AlBN2 (space group R3m), -0.5% biaxial strain in the (0001) plane | PBE0@PBE | calculated smallest valence-to-conduction band gap at the same k-point 6.010 eV
hexagonal CW (space group #187), -4.5% biaxial strain in the (0001) plane | PET-OMat-S (machine-learned potential) | lowest zone-center optical phonon frequency (negative if imaginary) 626.8 cm-1
Ir₂RuSi₆ (space group #139), on the lattice of RuCo2Si6 | GGA-PBEsol | calculated band-gap energy 0.0 eV
PtCu5 (space group Cmmm), +2% uniaxial strain along [001] | r²SCAN | calculated band-gap energy 0.0 eV
NiTe₂ (space group #164), on the lattice of PtTe2 | rev-vdW-DF2 (remark: doubtful) | direction-averaged Drude plasma frequency 4.506 eV | Drude ħω_p (ab-plane component) 4.668 eV
AlAs₂Ga₂P (space group #119), +1% biaxial strain in the (001) plane | r²SCAN | elastic strain energy 1.720 meV atom⁻¹ | average of the two in-plane principal stresses (tension taken as positive) 1.263 GPa
BCTa₄ (space group #97) | r²SCAN | formation energy from the elements -0.4 eV per atom
MgO₄Zn₃ (space group #121), -1.5% biaxial strain in the (001) plane | rigid-ion Morse (force field) | cell volume per atom 12 Å3/atom